| compound | functional | work of separation per unit area [J m⁻²] | smallest cross-interface atomic separation [Å] | interface dipole potential step ΔV [eV] |
|---|---|---|---|---|
| RbLuS2 (0001) covered by ZrSe2 (0001) | r2SCAN+rVV10 | 0.420 | 3.55 | 3.54 |